Q: What does DFT (r2SCAN) give for PdInF6 (space group P-1) (at 300 K)?
A: The frequency ω at which the normalized cumulative κ$_L$ reaches 50% is 56 cm-1 and the frequency ω at which the normalized cumulative κ$_L$ reaches 90% is 131 cm-1.

Task: estimate the DFT (r2SCAN) result for Sr$_4$MgSi$_2$N$_6$ (space group No. 70) (T/K = 600).
Answer: a-axis phonon thermal conductivity κ$_{ph}$ 3.6 W/(m·K), phonon thermal conductivity along b 1.5 W/(m·K) and LTC along the c-axis 1.7 W/(m·K)

Q: What does DFT (r2SCAN) give for orthorhombic Ta$_3$N$_5$?
A: The frequency-pressure slope of the highest phonon mode is 4.9 cm-1/GPa, the Gruneisen parameter of the highest phonon mode is 1.42, the smallest Gruneisen parameter of phonon modes at 50 cm-1 and above is -4.47 and the bulk modulus B is 259 GPa.

Q: What does r2SCAN with spin–orbit coupling give for free carriers (electrons) in PN$_2$H (space group No. 19)?
A: The Seebeck coefficient at 900 K and a carrier concentration of 1e+18 cm⁻³ is -716 μV K⁻¹, the Seebeck coefficient at 900 K and a carrier concentration of 1e+19 cm⁻³ is -518 μV K⁻¹, the Seebeck coefficient at 900 K and a carrier concentration of 1e+20 cm⁻³ is -322 μV K⁻¹ and the Seebeck coefficient at 900 K and a carrier concentration of 1e+21 cm⁻³ is -139 μV K⁻¹.

Task: estimate the r2SCAN with spin–orbit coupling result for free holes in MgZnSe$_2$ (space group No. 115).
Answer: peak relaxation-time-normalized power factor at 300 K 8.5 ×10¹⁰ W/(m K² s), peak relaxation-time-normalized power factor at 600 K 29 ×10¹⁰ W/(m K² s) and peak relaxation-time-normalized power factor at 900 K 55 ×10¹⁰ W/(m K² s)

Q: What does r2SCAN+rVV10 give for SrInAs (space group No. 62) (T/K = 300)?
A: The frequency ω at which the normalized cumulative κ$_L$ reaches 50% is 39 cm-1 and the frequency ω at which the normalized cumulative κ$_L$ reaches 90% is 93 cm-1.

Q: What does DFT (r2SCAN) give for Li8SnO6 (space group R-3) (at 300 K)?
A: The lattice contribution to the thermal conductivity is 5.4 W/(m·K), the lattice thermal conductivity without isotope scattering is 5.5 W/(m·K), the κ$_{lat}$ (grain size 100 nm) is 4.2 W/(m·K), the thermal diffusivity due to phonons is 1.6 mm²/s, the isochoric volumetric heat capacity is 3.43 MJ/(m³ K) and the heat-capacity-weighted anharmonic phonon linewidth as a percentage of frequency is 4.2.

Task: estimate the DFT (r2SCAN) result for LiSiBO$_4$ (space group No. 82).
Answer: strongest infrared line wavenumber 961 cm-1, intensity of the strongest infrared line 2470 km/mol, total infrared absorption intensity 5793 km/mol and highest polar LO phonon frequency 1182 cm-1

Q: What does r2SCAN+U give for BaNiF$_4$ (space group No. 36)?
A: The square root of the a-axis mean-square displacement of F at 298 K is 0.113 Å, the rms vibrational amplitude of F in the b direction at 298 K is 0.130 Å and the √⟨u_c²⟩ of F at 298 K is 0.117 Å.

Q: What does DFT (r2SCAN) give for CuScS$_2$ (space group No. 12) (T/K = 300)?
A: The 50% thermal conductivity accumulation frequency at 100 nm grain size is 61 cm-1 and the 90% thermal conductivity accumulation frequency at 100 nm grain size is 165 cm-1.

Task: estimate the DFT (r2SCAN) result for CaAlSiH (space group No. 156) (T/K = 300).
Answer: lattice contribution to the thermal conductivity 8.4 W/(m·K), lattice thermal conductivity without isotope scattering 8.7 W/(m·K), κ$_{lat}$ (grain size 100 nm) 6.5 W/(m·K), thermal diffusivity due to phonons 4.9 mm²/s, isochoric volumetric heat capacity 1.73 MJ/(m³ K) and heat-capacity-weighted anharmonic phonon linewidth as a percentage of frequency 1.1

Q: What does r2SCAN+rVV10 give for K$_6$InTe$_4$Cl (space group No. 186) (T/K = 300)?
A: The median mean free path of heat carriers is 15 nm, the median group speed of heat-conducting phonon modes is 1.5 km s⁻¹ and the median lifetime of heat-carrying phonons is 8.1 ps.

Q: What does DFT (r2SCAN) give for YbRh2Ge2 (space group I4/mmm)?
A: The N(E$_F$) including spin-orbit coupling is 1.03 per eV per atom.

Q: What does DFT (r2SCAN) give for HoSeF (space group No. 62)?
A: The highest polar LO phonon frequency is 396 cm-1.

Q: What does hybrid DFT (HSE06) give for InSbS$_4$ (space group No. 74)?
A: The high-frequency dielectric constant ε$_∞$ is 6.25, the refractive index is 2.50, the birefringence is 0.263, the reflectivity below the band gap is 0.184 and the electronic contribution to the polarizability is 21.9 Å³ per formula unit.

Task: estimate the DFT (r2SCAN) result for YNbRh$_2$Sb$_2$ (space group No. 31).
Answer: highest longitudinal piezoelectric constant e 0.36 C/m², largest longitudinal piezoelectric modulus d 2.3 pC/N, largest shear component of the piezoelectric strain tensor 3.7 pC/N, magnitude of the hydrostatic piezoelectric strain constant 1.2 pC/N, maximum longitudinal piezoelectric voltage coefficient g$_{33}$* 11.1 mV m/N and highest thickness coupling coefficient k_t² 0.3 %

Q: What does DFT (r2SCAN) give for CdSiN$_2$ (space group No. 33)?
A: The constant-volume specific heat (Cv, 298 K) is 0.391 kJ/(kg K).

Q: What does DFT (r2SCAN) give for TiSnO$_4$ (space group No. 109)?
A: The highest linear electro-optical (Pockels) coefficient is 4.49 pm/V, the (n³r)_max is 57.5 pm/V and the largest electro-optic n³r normalised to the permittivity along the field is 0.77 pm/V.

Task: estimate the r2SCAN and r2SCAN+rVV10 result for CsLiCl$_2$ (space group No. 15).
Answer: high-frequency dielectric constant ε$_∞$ 2.48, ε$_{ionic}$ 3.11, refractive index 1.58, birefringence 0.018, reflectivity below the band gap 0.050 and electronic contribution to the polarizability 9.13 Å³ per formula unit

Task: estimate the r2SCAN+rVV10 result for Al$_2$Te$_5$ (space group No. 12) (T/K = 600).
Answer: median mean free path of heat carriers 9.8 nm, median group speed of heat-conducting phonon modes 1.5 km s⁻¹ and median lifetime of heat-carrying phonons 7.2 ps

Task: estimate the DFT (r2SCAN) result for Ba$_2$Pd(PO$_4$)$_2$ (space group No. 12) (T/K = 600).
Answer: frequency ω at which the normalized cumulative κ$_L$ reaches 50% 47 cm-1 and frequency ω at which the normalized cumulative κ$_L$ reaches 90% 240 cm-1

Q: What does DFT (r2SCAN) give for Ba3Ir4Sn4 (space group I-43m)?
A: The RMS Fermi speed is 0.31 ×10⁶ m/s, the logarithmic moment ω$_{ln}$ of the Eliashberg function is 11 meV, the root-mean-square phonon energy ħω_2 weighted by electron–phonon coupling is 13 meV, the product λ⟨ω²⟩ of electron-phonon coupling strength and mean-square phonon energy is 78 meV², the median phonon energy weighted by α²F(ω)/ω is 11 meV and the phonon cutoff energy is 26 meV.

Task: estimate the HSE06 with spin–orbit coupling result for free holes in Hf$_2$TiNi$_2$Pd$_2$As$_4$ (space group No. 6).
Answer: Seebeck coefficient at 900 K and a carrier concentration of 1e+18 cm⁻³ -3 μV K⁻¹, Seebeck coefficient at 900 K and a carrier concentration of 1e+19 cm⁻³ -2 μV K⁻¹, Seebeck coefficient at 900 K and a carrier concentration of 1e+20 cm⁻³ 7 μV K⁻¹ and Seebeck coefficient at 900 K and a carrier concentration of 1e+21 cm⁻³ 44 μV K⁻¹

Q: What does hybrid DFT (HSE06) give for BaC$_2$S$_2$O$_6$F$_6$ (space group No. 15)?
A: The high-frequency dielectric constant ε$_∞$ is 2.20, the refractive index is 1.48, the birefringence is 0.028, the reflectivity below the band gap is 0.038 and the electronic contribution to the polarizability is 15.8 Å³ per formula unit.